PBEsol run on (2×2)-O/Ir(111), 0.25 ML in fcc hollow sites, band of the bend of CH bonded to two C and Ru (mixed with the C-C stretch of CH bonded to two C and Ru; C-C stretch of CH2 bonded to two C; the highest in wavenumber of 6 such; one mode per cell) at the reacting site after the step Ru(EtCp)2 → C14H17Ru* + H* (Ru(EtCp)2 dissociates at a C-H bond of an ethyl's CH3), in-plane cell area of 1.0 nm² (remark: such values missed their lab check in r2SCAN+rVV10; the product may have lower forms) finished: harmonic vibrational wavenumber ν̃ = 1445 cm-1
r2SCAN+rVV10 run on hydroxyl-terminated β-Ga2O3(010), 5.8 terminal OH and 5.8 bridging OH per nm², reaction O-Sn(OMe)3* + H2O → O-Sn(OH)(OMe)2* + MeOH (co-reactant's ligand exchange; following O-H* + Sn(OMe)4 → O-Sn(OMe)3* + MeOH; the grafted Sn is bonded to two O and one OH of the surface), A = 1.37 nm² per surface cell finished: zero-point energy correction to the activation energy from the adsorbed state = -0.08 eV, change in the transition-state energy on including ZPE, versus separated reactants = 0.02 eV, change in zero-point energy on adsorption, before reaction = 0.11 eV, ZPE(separated products) − ZPE(separated reactants) = 0.06 eV
r2SCAN+rVV10 run on Pca2_1 ZrO2 (111) slab in vacuum (5 cation layers), bulk P along [001], H2O surface density of 2 per 46 Å² on each of the two faces (remark: not checked against measurements; includes the effect of the field from its faces' net charge; it may have no barrier to the lower form; only metastable) finished: excess stress per surface in the direction of the 7.17 Å cell edge (positive values tensile) = 0.05 N/m, absolute excess shear stress per surface along the 7.17 Å lattice vector = 0.62 N/m
LDA run on polar orthorhombic (Pca21) HfO2 with La on 12.5% of the cation sites and compensating vacancies on 3.12% of the O sites, with the dopants filling adjacent cation planes in turn, normal to the polar phase's c axis, stress-free, Hf28La4O62 cell, single domain, axis 1 the long one and 3 along the polarization as counted from fluorite (remark: not checked against measurements; the polar phase is strongly distorted) finished: piezoelectric tensor component e33 = -1.02 C/m², piezoelectric tensor component e31 = -0.35 C/m², piezoelectric tensor component e32 = -0.71 C/m², piezoelectric tensor component e15 = -0.03 C/m², piezoelectric tensor component e24 = 0.47 C/m²